Formula, Space group, Case, Functional, Remark, Calculated electronic band gap [eV], measured
Tl₂AuInCl₆, "P-3m1, #164", -, DFT (PBE), -, 2.08, -
ScGaAlN₃, "I4mm, #107", -3% isotropic strain within the (001) plane, revPBE, -, 0.84, -
Mg₂GeSiO₆, "R3, #146", -2.4% isotropic strain within the (0001) plane, HSE06@PBE, -, 7.02, -
AlB2N2Sb, Cm, -, hybrid DFT (HSE06), -, 0.68, -
InAlO3, R3c, "+2% biaxial strain in the (0001) plane, other dimensions held", DFT (PBEsol), -, 1.98, -
ζ′-Au₅Sn, -, +2% axial strain in the [11-20] direction, RPBE, -, 0.00, "unstrained Au5Sn (R32): band gap = 0 eV (a metal, no gap)"
CdSn2ZnO4, P4mm, at 3 GPa, HSE06@PBE, -, 1.63, -
Bi₂RuFeO₆, "C2/m, #12", -, HSE03, -, 0.00, -
LiNbSe₃, "R-3c, #167", external pressure of 1 GPa, DFT (r2SCAN), -, 0.00, -
AlBN₂, "P-6m2, #187", external pressure of 4.5 GPa, GW (G0W0 from PBE), -, 3.03, -
PbSnHfTiO₆, "F-43m, #216", -, hybrid DFT (HSE06), "doubtful: the step to a band edge, which was taken from another method's bands, may not hold here", 3.59, -
Ti₄PtZn, "C2/m, #12", at the lattice parameters of Zr₄PtZn, DFT (PBEsol), -, 0.00, -